{"formula": "α-AlF3", "sg": "R-3c, #167", "case": "substitutional magnesium impurity at the aluminum site", "xc": "DD-RSH-CAM", "Mg–F nearest-neighbour bond length for charge +1 [angstrom]": 1.76, "displacement of Mg from the lattice site in charge state +1 [angstrom]": 0.49, "Mg–F nearest-neighbour bond length for charge 0 [angstrom]": 1.80, "displacement of Mg from the lattice site in charge state 0 [angstrom]": 0.27, "Mg–F nearest-neighbour bond length for charge -1 [angstrom]": 1.90, "displacement of Mg from the lattice site in charge state -1 [angstrom]": 0.00}